| Formula | Symmetry | System | Method | B-As bond length (most elongated bond) at an average linear strain of 0% [Å] | B-As bond length (most elongated bond) at an average linear strain of 0.8% [Å] | B-As bond length (most elongated bond) at an average linear strain of 2% [Å] | B-As bond length (most elongated bond) at an average linear strain of 4% [Å] | B-As bond length (most elongated bond) at an average linear strain of 6% [Å] | B-As bond length (most elongated bond) at an average linear strain of 8% [Å] |
|---|---|---|---|---|---|---|---|---|---|
| boron arsenide | F4̄3m, cubic | under isotropic tensile stress | r2SCAN meta-GGA | 2.072 | 2.089 | 2.114 | 2.155 | 2.197 | 2.238 |